| Crystal | Symmetry | System | Functional | Remark | Electron effective mass [m_e] |
|---|---|---|---|---|---|
| CdSrSSe | R3m, no. 160 | - | LDA+U | - | 0.15 |
| NbTaAl2O8 | Cm, no. 8 | (100)-plane biaxial strain: -2% | revTPSS | - | 1.56 |
| C4H12F4O2Se2Sn2 | P-1, no. 2 | - | HSE06+D3(BJ) | doubtful | 1.73 |
| ZrTi3Pd4In2Sb2 | C2 | - | HSE06 | - | 0.62 |
| CSe2 | P42/mnm | - | rVV10 | doubtful | 0.82 |
| Mg5ZnSe4Te2 | P3m1, no. 156 | - | EV93 | - | 0.25 |
| InBiSe2 | R3m | +1.5% uniaxial strain along [1-100], other dimensions held | HSE06 | - | 0.27 |
| RbYbS2 | P63/mmc | - | r²SCAN | - | 0.53 |
| C8H9N3O2Se2 | P-1, no. 2 | - | r²SCAN | doubtful | 7.04 |
| Bi2Si2O7 | C2/m, no. 12 | (001)-plane biaxial strain: -0.5% | r²SCAN | - | 0.70 |
| AuK3S2 | R32, no. 155 | - | HSE06 | - | 0.54 |
| C6H4Br2O2S | Pc, no. 7 | (001)-plane biaxial strain: +2% | HSE06+D3(BJ) | - | 0.95 |
| C10ZnMn2O10 | P-1, no. 2 | - | rVV10 | doubtful: two programs disagree under rVV10 | 3.61 |
| C4H12P10S8 | P-1, no. 2 | pressure: 2 GPa | r²SCAN+D3(BJ) | - | 1.25 |
| zinc-blende BeS | F-43m | -1.5% biaxial strain in the (111) plane | optPBE-vdW | - | 0.38 |
| cesium tin fluoride (CsSnF3) | R3c, no. 161 | - | r²SCAN | - | 0.73 |
| C10H10Cl4N2Pt | C2/m | - | HSE06+D3(BJ) | - | 2.46 |
| MgHg3Te4 | P-4m2 | - | HSE06 | - | 0.05 |
| tin(IV) fluoride (SnF4) | C2/c, no. 15 | - | vdW-DF-cx | - | 0.43 |
| tetragonal CHN | I4mm, no. 107 | pressure: 2 GPa | HSE06+D3 | - | 0.89 |
| SrCF | C2/m, no. 12 | - | HSE06 | - | 0.84 |
| In2Ni4Ti3ZrSb2 | C2, no. 5 | - | HSE06 | doubtful | 0.45 |
| InAu2AsSe4 | I-4, no. 82 | - | mBJ | - | 0.34 |
| Pb4SnSeTe4 | I4/mmm, no. 139 | - | r²SCAN | - | 0.25 |